formula  case  functional  remark  Zr 3d core-level shift relative to the perfect crystal [eV]
baddeleyite (zirconium dioxide)  substitutional Cd on the Zr site (Cd_{Zr}), charge -2, atom: Zr with 7 O at 1.96 to 2.31 Å, 3.9 Å from the defect  PBEsol ΔSCF on r2SCAN geometries  such values missed their lab check, which had only other elements  -0.52